Computed values

When TaH (Cccm) is calculated with WC, the N(E) within ~0.2 eV of E<sub>F</sub> is 0.243 states/eV per atom and the mean Fermi velocity ⟨v<sub>F</sub>⟩ is 6.452 10⁵ m/s.